Simulation summary

formula & space group & case & functional & remark & result \\
\hline
Ru & P63/mmc & free-standing 0.61 nm diameter [10-10] nanowire, 10 atoms per repeat & RPBE on rescaled r²SCAN geometries & this method missed its lab check on elements' work functions & work function 4.12 eV \\
bare AlN(10-10) & - & N atom (in C4H13N2Si; bonded to 2 C and Si) of reacted SiH(NMe2)3 (split into C4H13N2Si (on Al and N) and C2H6N (on Al)), coverage 1.08 per nm² & PBEsol ΔSCF on r²SCAN+rVV10 geometries & not checked against measurements; other products may be lower & N 1s core-level shift relative to N bonded to 2 C and Si in gas-phase SiH(NMe2)3 -0.28 eV \\
HfN & Fm$\bar{3}$m & under uniaxial tension along [100], all other stress components relaxed & RPBE & not checked against measurements; in r2SCAN an instability sets in before the peak & engineering strain corresponding to the ideal tensile strength 10 % \\
α-cristobalite SiO$_2$(101) surface with 4.9 single silanol groups per nm² & - & C atom (in C9H24HfN3O3; bonded to H, N, C and O) of the adsorbed product of the step O-Hf(NEtMe)3* + O3 → O-Hf(NEtMe)2(NMeCHMe-OOOH)* (earlier: Hf(NEtMe)4 binds at O-H and loses NEtMe as HNEtMe), adsorption density 0.61 nm⁻² & r²SCAN ΔSCF on r²SCAN+rVV10 geometries & not checked against measurements; the product may have lower forms & E$_B$(C 1s) − E$_B$(C 1s of C bonded to 2 H, N and C in gas-phase Hf(NEtMe)4) 1.54 eV; initial-state part of the C 1s shift (relative to C bonded to 2 H, N and C in gaseous Hf(NEtMe)4) 2.37 eV; final-state (screening) part of the C 1s shift (relative to C bonded to 2 H, N and C in gaseous Hf(NEtMe)4) -0.83 eV \\
Ga-Zn-O in the amorphous phase (Ga:Zn at. ratio 1:5) & - & Ga atom (bonded to 4 O; 3.05 Å from the defect) at interstitial H (charge -1; as a hydroxyl; nearest metals Zn at 2.2 Å, Ga at 2.3 Å, Zn at 2.5 Å, Zn at 2.6 Å and Zn at 2.7 Å) & LAK on r²SCAN geometries & such values missed their lab check; a learned potential made the glass; metals trap two of the electrons, and in HSE06 such forms are almost never as stable as charge +1; includes a lasting rearrangement of the glass & ⁷¹Ga quadrupole coupling C_Q (eQV_zz/h) 13.9 MHz \\
monoclinic HfO$_2$ & - & nitrogen–niobium defect pair (N$_\text{i}$–Nb$_\text{Hf}$), charge +2, C1 symmetry, local vibrational mode: the only one & r2SCAN & its lab check passed, but had no case like this & harmonic ¹⁴N → ¹⁵N isotope shift for the defect N atom -15.4 1/cm; harmonic isotopic shift on replacing ¹⁶O with ¹⁸O at a site 1.44 Å from the defect's N -15.3 1/cm \\
non-crystalline InGaZnO$_4$ & - & H atom (of a hydroxyl; nearest O at 1.003 and 1.57 Å; its O has Ga at 1.89 Å (which has 4 O), Ga at 1.92 Å (4 O)) at interstitial H (charge -1; as a hydroxyl; nearest metals Ga at 2.3 Å, In at 2.4 Å, Ga at 2.4 Å, Ga at 2.6 Å and In at 3.0 Å) & LAK on r²SCAN geometries & such values missed their lab check, which had only other elements; a learned potential made the glass; metals trap two of the electrons, and in HSE06 such forms are almost never as stable as charge +1; includes a lasting rearrangement of the glass & ²H quadrupole coupling C_Q (eQV_zz/h) 0.175 MHz; η (EFG) 0.11 \\
Zn at the fcc Rh Σ5 (210)[001] symmetric tilt GB & - & one solute per 0.81 nm² of boundary area & r2SCAN & this method missed its lab check & impurity segregation energy from substitutional solution in bulk rhodium, energetically most favourable site (negative if bound) -0.25 eV \\
bare monoclinic ZrO2(-111) & - & ordered monolayer of the sulfonic acid C12H26O3S (R-SO3H → RSO3* + H*, R = dodecyl, H* on a surface anion), 4.51 molecules per nm², 2 per cell & BEEF-vdW on rev-vdW-DF2 geometries & not checked against measurements & reaction energy per molecule relative to the uncoated surface and gas-phase molecules (negative = favorable) -2.34 eV \\
Zr$_4$Al$_3$ & P6/mmm & zirconium monovacancy (VZr) & RPBE & the same calculation in r2SCAN missed its lab check on diffusion in compounds & migration energy along the c axis 0.26 eV; c-axis diffusion activation energy Q, E$_f$ + E$_m$, stoichiometric composition at 300 °C 2.29 eV \\
O_i defect in amorphous Ga-Zn oxide, cation ratio Ga:Zn = 1:2 & - & at a site where it rests at charge 0 as a peroxide ion, with O bonded to Zn at 1.97 Å, Ga at 2.21 Å, Zn at 2.24 Å, and O bonded to Zn at 1.93 Å, Zn at 2.00 Å, Fermi level at the conduction band minimum, against ½O2 & r2SCAN & a learned potential made the glass; not checked against measurements, and a related check on crystals missed; a single hole may be bound too weakly; one site in one model & formation energy at charge -1 -0.04 eV \\
zinc-blende InP & - & tantalum interstitial defect (Ta$_\text{i}$) & HSE06 & a lower state may be missing; a charge may not be stable; unreliable, as a larger cell changes the relaxation energy greatly; this method missed its lab check on levels & E$_{rel}$ (e⁻ capture at q = +3) 0.20 eV; avg. phonon energy (e⁻ capture at q = +3) 26 meV \\
bare (110) face of NiAl & - & surface Ni atom (bonded to 6 Al and 4 Ni, and to 2 Si of the adsorbate; 0.1 Å above the adsorbate-free surface's top heavy atom) beside intact adsorbed Si2H6, adsorption density 1.08 nm⁻² & r²SCAN on r²SCAN+rVV10 geometries & partly dissociated, with a bond stretched by over 18% & Ni Bader charge (ground state) -1.56 e; final-state partial charge on Ni from Bader analysis, including the charge of the core hole -0.74 e \\
(CH$_3$)$_3$CN/Mo(110) & - & periodic surface cell of 1.75 square nanometres & rev-vdW-DF2 & not checked against measurements & average formation energy per adsorbate at a coverage of 4.0 nm⁻², relative to gas-phase CH$_4$, NH$_3$ and H$_2$ 1.29 eV \\
substitutional F at the O site in a-InGaZnO with In:Ga:Zn = 2:1:1 & - & mean over sites, Fermi level at the conduction band minimum, against ½F$_2$ and ½O$_2$ & HSE06 (relaxed in HSE06) & a learned potential made the glass; not checked against measurements; some sites trap no further electrons & formation energy at charge +1 -0.82 eV \\
gaseous [Ag(NMe2)]2 & - & - & ωB97M-V//PBE0-D3(BJ) & - & spin multiplicity of the ground state 1 \\
the reaction AlH2Cl* → AlH2* + Cl* on Cu(111) & - & - & rev-vdW-DF2 & - & d(Al–Cl) at the transition state for the bond being cleaved 3.38 Å; magnitude of the imaginary vibrational wavenumber at the saddle point, slab kept rigid 65 1/cm; q$_{Bader}$(ads) at the TS 0.12 e; change in forward activation energy on including zero-point energy -0.03 eV \\
amorphous In-Ga-Zn-O (In:Ga:Zn = 1:2:1) & - & O atom (neighbours Ga at 1.81 Å (which has 4 O), In at 2.10 Å (5 O), In at 2.19 Å (6 O); 2.87 Å from the defect) at an O vacancy (charge +2; the missing O was bonded to 1 In, 1 Ga and 1 Zn; nearest metals Zn at 2.1 Å, Ga at 2.7 Å, In at 2.9 Å, Zn at 3.4 Å and Ga at 3.5 Å) & HSE06 on r²SCAN geometries & such values missed their lab check; a learned potential made the glass; includes a lasting rearrangement of the glass & electric quadrupole coupling constant C_Q of the O-17 nucleus 4.43 MHz; η (EFG) 0.72 \\
Heusler Pd$_2$ScAl & - & - & LAK & not checked against measurements; the lattice has imaginary phonons at 295 K in one or more functionals & S$_F$, summed over both spins 31.9 Å⁻²; ⟨v$_F$⟩ 6.85 ×10⁵ m/s; g(E$_F$), electronic density of states per atom at the Fermi level 0.471 states/(eV atom) \\
the Hf vacancy on Hf/Si-terminated CuAl2-type Hf2Si(211) & - & ideal cut, lowest-energy termination & PBEsol & not checked against measurements; its lowest form is Si vacancy plus Si on Hf's site; this ideal face wouldn't be stable in equilibrium & effective formation energy for the stoichiometric composition of the bulk at 300 °C, relative to that bulk 0.52 eV \\
single W atom on freestanding pristine graphene & - & where the adatom comes to rest & r²SCAN+rVV10 & this method missed its lab check & magnitude of z relative to the sheet midplane 2.35 Å \\
TaPt$_3$ & Pmmn & r2SCAN-relaxed structure, a < c < b & r²SCAN+SOC + Boltzmann transport with a constant relaxation time & the same calculation in r2SCAN missed its lab check on Hall coefficients for a constant mean free path; so anisotropic that a polycrystal's value can lie far from the mean & ordinary R$_H$ at 295 K (H ∥ a, low-field limit, negative if electron-like) 11.4 ×10⁻¹⁰ m³/C; low-field Hall coefficient R$_0$ for H ∥ b at T = 295 K 3.88 ×10⁻¹⁰ m³/C; low-field ordinary Hall coeff. (295 K, B ∥ c, n-type negative) 3.52 ×10⁻¹⁰ m³/C; directional mean of the ordinary Hall coefficient for ω$_{cτ}$ ≪ 1 at 295 K (R$_H$ < 0 for electrons) 6.26 ×10⁻¹⁰ m³/C \\
Ca + Cr system (two neutral atoms in free space) & - & energies in the center-of-mass system, collision at zero impact parameter, lowest state found & scalar-relativistic LDA & not checked against measurements & classical turning point at 1 eV 1.850 Å; classical turning point at 3 eV 1.628 Å; classical turning point at 10 eV 1.392 Å; classical turning point at 30 eV 1.171 Å; classical turning point at 100 eV 0.911 Å; classical turning point at 300 eV 0.694 Å \\
W cluster with 4 atoms on θ-TaN(0001), the next N sites being fully occupied by NH & - & most stable flat-lying geometry & PBEsol & an idealized termination; the flat form isn't level & minimum intra-cluster W-W bond length 2.30 Å; shortest bond length to surface N 1.99 Å; sum of the Bader charges of the cluster atoms 1.97 e; sum of the Hirshfeld spin moments of the cluster atoms 0.9 μ_B; adhesion energy relative to the free cluster frozen in its supported geometry (positive = bound) 5.58 eV \\
baddeleyite-type (P21/c) HfO$_2$ with 12.5% Ta substitution and 3.12% charge-compensating vacancies, both as a share of cation sites & - & 0 GPa, Hf$_{27}$Ta$_4$O$_{64}$ quasirandom supercell, single configuration & r²SCAN+rVV10 & - & effective CN of Ta 5.9; mean interatomic distance from Ta to its bonded neighbors 2.011 Å; effective CN of Hf 6.7; mean interatomic distance from Hf to its bonded neighbors 2.122 Å; effective CN of O 3.3; mean interatomic distance from O to its bonded neighbors 2.108 Å \\
gaseous ZrMeF3 & - & name: trifluoro(methyl)zirconium & r²SCAN-D4//ωB97X-D3(BJ) & not checked against measurements & VIE 10.45 eV; adiabatic ionisation potential (AIP) 9.53 eV; EA (adiabatic) 0.37 eV; vertical photodetachment energy of the anion 1.39 eV \\
gas-phase dissociative ionization e⁻ + Nb(NtBu)Br → NbBr⁺ + NtBu + 2 e⁻ & - & - & ωB97M-V//ωB97X-D3(BJ) & not checked against measurements & thermochemical threshold at 0 K 12.43 eV \\
wurtzite-type Al$_{0.83}$Sc$_{0.17}$N with gallium substituted on 50% of the cation sites & - & zero stress, single Ga$_{24}$Al$_{16}$Sc$_8$N$_{48}$ SQS, lowest-energy unconstrained switching path found, 48 f.u. reversed & r2SCAN & not checked against measurements & ΔE$_{sw}$ (switching barrier) 90.2 meV per formula unit \\
gas-phase dissociative ionization e⁻ + MoOCl(NEt2) → MoOCl⁺ + NEt2 + 2 e⁻ & - & - & PBE0-D3(BJ)//ωB97X-D3(BJ) & not checked against measurements; a ground state's spin is unsure & thermochemical threshold at 0 K 11.63 eV \\
the reaction CH3CHO* → CH3CO* + H* on Ir(111) & - & - & RPBE//rev-vdW-DF2 & the saddle is mainly another motion than the bond's breaking & E$_a$,app (from the gas-phase reactant) 0.16 eV \\
interstitial C near the interface of SiO2 on the polar faces of 4H-SiC & - & 0.9 Å into the amorphous SiO2 from interface 2, the C face, (000-1), of 4H-SiC against SiO2, bonded to 2 O + 1 Si at charge +1, bonded to 2 O + 2 Si at charge -2 & HSE06 & one site in one model; shallow levels aren't counted; includes a wider rearrangement of the stack & stable charge state across the 4H-SiC band gap 0.00 e \\
diamond cubic Si & Fd-3m & C on Si's site next to a vacancy of Si, charge -1, spin 1/2, about Cs symmetry & PBEsol on HSE06 geometries & - & summed spin population Σρ(C) 0.04 electrons; summed spin population Σρ(Si) 0.96 electrons \\